Simulation summary

At the DFT-r2SCAN level, NiRhPd in I4mm, tetragonal shows a color coordinate L* of 89, a CIELAB red-green coordinate a* of -2, a b* coordinate in CIELAB colour space of 4 and a CIELAB chroma C* of 5.

At the DFT-r2SCAN level, Pd6InAl in P4/mmm, tetragonal shows a color coordinate L* of 85, a CIELAB red-green coordinate a* of -3, a b* coordinate in CIELAB colour space of 5 and a CIELAB chroma C* of 6.

According to DFT-r2SCAN, Sr3CaZn8 in R3m, rhombohedral has a color coordinate L* of 87, a CIELAB red-green coordinate a* of 6, a b* coordinate in CIELAB colour space of 3 and a CIELAB chroma C* of 7.

At the DFT-r2SCAN level, VWB2 in Pmc21 shows a color coordinate L* of 78, a CIELAB red-green coordinate a* of 1, a b* coordinate in CIELAB colour space of 5 and a CIELAB chroma C* of 6.

According to DFT-r2SCAN, Sc2Ni4AlSi3 in P-4m2, tetragonal has a color coordinate L* of 72, a CIELAB red-green coordinate a* of 0.00, a b* coordinate in CIELAB colour space of 2 and a CIELAB chroma C* of 2.

At the DFT-r2SCAN level, Zr5FePt2 in Pbam, orthorhombic shows a color coordinate L* of 78, a CIELAB red-green coordinate a* of 0.00, a b* coordinate in CIELAB colour space of 2 and a CIELAB chroma C* of 2.

At the DFT-r2SCAN level, Ru4CuGa5 in P4/mmm shows a color coordinate L* of 70, a CIELAB red-green coordinate a* of 0.00, a b* coordinate in CIELAB colour space of -3 and a CIELAB chroma C* of 3.

At the DFT-r2SCAN level, SrCaZn2Ge2 in P-3m1, trigonal shows a color coordinate L* of 80, a CIELAB red-green coordinate a* of -3, a b* coordinate in CIELAB colour space of 9 and a CIELAB chroma C* of 10.

At the DFT-r2SCAN level, Ta2NbRh9 in P4/mmm shows a color coordinate L* of 83, a CIELAB red-green coordinate a* of 3, a b* coordinate in CIELAB colour space of 0.00 and a CIELAB chroma C* of 3.

According to DFT-r2SCAN, palladium(II) selenide in R3m, rhombohedral has a color coordinate L* of 81, a CIELAB red-green coordinate a* of 0.00, a b* coordinate in CIELAB colour space of 2 and a CIELAB chroma C* of 2.

At the DFT-r2SCAN level, Sr3Pd3Ga8 in Immm shows a color coordinate L* of 81, a CIELAB red-green coordinate a* of -1, a b* coordinate in CIELAB colour space of 2 and a CIELAB chroma C* of 2.

At the DFT-r2SCAN level, Ge5SeS4 in C2/m shows a color coordinate L* of 84, a CIELAB red-green coordinate a* of 1, a b* coordinate in CIELAB colour space of -7 and a CIELAB chroma C* of 7.

At the DFT-r2SCAN level, Ti5TaRu6 in Immm, orthorhombic shows a color coordinate L* of 81, a CIELAB red-green coordinate a* of 1, a b* coordinate in CIELAB colour space of -4 and a CIELAB chroma C* of 4.

According to DFT-r2SCAN, MgScNb2N4 in P2/m has a color coordinate L* of 67, a CIELAB red-green coordinate a* of 26, a b* coordinate in CIELAB colour space of 12 and a CIELAB chroma C* of 28.

According to r2SCAN+U, EuCrAmSnO6 in F-43m, cubic has a color coordinate L* of 46, a CIELAB red-green coordinate a* of -1, a b* coordinate in CIELAB colour space of -3 and a CIELAB chroma C* of 3.

According to DFT-r2SCAN, CrCo2Zn in P4/mmm, tetragonal has a color coordinate L* of 82, a CIELAB red-green coordinate a* of 0.00, a b* coordinate in CIELAB colour space of 0.00 and a CIELAB chroma C* of 0.00.

According to DFT-r2SCAN, Ca2NiAgN in P4/mmm, tetragonal has a color coordinate L* of 75, a CIELAB red-green coordinate a* of 4, a b* coordinate in CIELAB colour space of 4 and a CIELAB chroma C* of 6.

According to DFT-r2SCAN, ZrNbCu2Ge4 in P4mm, tetragonal has a color coordinate L* of 79, a CIELAB red-green coordinate a* of 2, a b* coordinate in CIELAB colour space of 3 and a CIELAB chroma C* of 3.

At the DFT-r2SCAN level, ScZr3Pt2 in Pmc21, orthorhombic shows a color coordinate L* of 75, a CIELAB red-green coordinate a* of 1, a b* coordinate in CIELAB colour space of 2 and a CIELAB chroma C* of 2.

According to DFT-r2SCAN, MnAu7 in I4/mmm has a color coordinate L* of 82, a CIELAB red-green coordinate a* of 6, a b* coordinate in CIELAB colour space of 10 and a CIELAB chroma C* of 12.

According to DFT-r2SCAN, Zr4AsN2S in P-6m2, hexagonal has a color coordinate L* of 78, a CIELAB red-green coordinate a* of 3, a b* coordinate in CIELAB colour space of -1 and a CIELAB chroma C* of 3.

According to DFT-r2SCAN, Nb6CS2 in P21/c, monoclinic has a color coordinate L* of 80, a CIELAB red-green coordinate a* of 1, a b* coordinate in CIELAB colour space of 2 and a CIELAB chroma C* of 2.

At the DFT-r2SCAN level, Nb3Ir4Zn in P4/mmm shows a color coordinate L* of 80, a CIELAB red-green coordinate a* of -2, a b* coordinate in CIELAB colour space of -1 and a CIELAB chroma C* of 2.

At the DFT-r2SCAN level, Y2Pd2Sn in Immm, orthorhombic shows a color coordinate L* of 76, a CIELAB red-green coordinate a* of 2, a b* coordinate in CIELAB colour space of 13 and a CIELAB chroma C* of 13.